DFT results

At the r²SCAN level, BaPb2PdO4 in I4/mmm shows a calculated density of 8.923 g/cc, a mean nearest-neighbour distance of 2.266 Å, a lattice parameter along the a axis of 6.349 Å, a unit-cell edge length c of 6.668 Å, a mean Ba–neighbor distance (4 nearest neighbors) of 2.483 Å and a mean Pb–neighbor distance (4 nearest neighbors) of 2.806 Å.
At the DD-RSH-CAM level, an Al_Ga center in Ag2Ga2SSe3 in C2 (1/8 substitution) shows a theoretical largest spacing between adjacent energy levels near the Fermi level of 2.178 eV and a theoretical highest occupied to lowest unoccupied eigenvalue gap of 2.178 eV.
According to r²SCAN+rVV10, the (100) facet of Ag2TeI4 in I4/m (slab thickness = 12.0 Å) has an E_vac − E_CBM of 5.06 eV.
According to r²SCAN, a neutral Mg-on-Zn antisite in Mg2ZnSb2 in P3m1 (45-atom cell) has an average displacement of first-nearest-neighbor atoms away from the defect site of 0.061 Å and a largest atomic shift in the host crystal of 0.143 Å.
According to r²SCAN, the (110) surface of Ba2LaRhO6 in Fm-3m (6.0 Å film) has a magnetic moment per atom of 0.20 Bohr magnetons per atom.
At the r²SCAN level, a V_Hf× center in ScHfCo4 in F-43m (24-site supercell) shows an average displacement of first-nearest-neighbor atoms away from the defect site of -0.054 Å and a largest atomic shift in the host crystal of 0.534 Å.
At the GGA-PBEsol level, Cd substituting for Sr in tetragonal SrHfO3 in I4/mcm (1 in 8) shows a theoretical largest spacing between adjacent energy levels near the Fermi level of 3.472 eV. As measured, undoped SrHfO3 (cubic perovskite, Pm-3m) has a band gap of 6.1 eV.
According to r²SCAN+D3(BJ)-ATM, a V_S× center (next to 1 Cd and 3 Zn) in CdZn2S3 in R3m (24-atom supercell, referenced to the pure elements) has a defect formation enthalpy ΔHf of 3.86 eV.
At the r²SCAN level, Zr2Ti2CrN5 in R3m shows a DOS near EF (about ±0.4 eV) of 0.332 states/eV per atom, a spin polarization around the Fermi energy of -7.28 % and a largest local magnetic moment (spin contribution) of 2.418 μB.
According to BEEF-vdW, the (001) facet of UPt in Cmcm (slab thickness = 9.9 Å) (remark: doubtful: it includes the strain energy of another functional's geometry) has a surface energy per unit area of 1.32 J/m2.
According to r²SCAN, a (100) film of LaPtRhGe2 (about 8 Å thick (on the ordered crystal's own axes), with Ru for the outermost Pt) has a theoretical band-gap energy of 0.00 eV.
At the DFT-LDA level, the (11-20) facet of wurtzite MnTe (slab thickness = 4.4 Å) (remark: not the ground state; doubtful: it includes the strain energy of another functional's geometry) shows a surface energy per unit area of 0.48 J/m2.
At the SevenNet-0+D3(BJ) (machine-learned potential) level, Ti2Pd2InBi in I-42d (remark: without LO-TO splitting) shows a highest optical phonon frequency at Γ of 219 cm^-1.
At the GGA-PBEsol level, NaPrO2 in I4_1/amd shows a largest local magnetic moment (spin contribution) of 1.879 μB.
According to r²SCAN, Sb substituting for Ge in Hf4GeC2Bi in P-6m2 (1 in 4) has a DOS near EF (about ±0.4 eV) of 0.406 states/eV per atom.
At the vdW-DF-C09 level, the (100) surface of IrCuZnGa in I-4m2 (5.7 Å film) shows a vacuum work function of 4.54 eV.